Computed values

| crystal | system | functional | remark | q_IAO(N) in the ground state [e] |
|---|---|---|---|---|
| coherently strained Al0.25Ga0.75N on GaN(0001) | N atom (bonded to 1 Al at 1.90 Å and 3 Ga at 1.94 to 1.98 Å; 3.2 Å from the defect's centre; 1.0 Å into the Al0.25Ga0.75N from the interface at the Ga face (0001) of GaN) at an N vacancy (charge +1; 1.0 Å into the Al0.25Ga0.75N from the interface at the Ga face (0001) of GaN) in a stack | DFT-HSE06 | one small model of the interface; the alloy is an ordered stand-in | -0.90 |